DFT results

According to rev-vdW-DF2, Ta(CH3O)4(NH3)* dissociation to Ta(CH3O)4(NH2)* + H* over ε-TaN(10-11) with N termination has a N-H distance in the transition state (breaking bond) of 1.69 Å, a magnitude of the transition state's imaginary frequency (rigid slab) of 142 cm-1, a net Bader charge on the adsorbate in the transition state of -0.25 e and a zero-point correction to the forward barrier of -0.16 eV.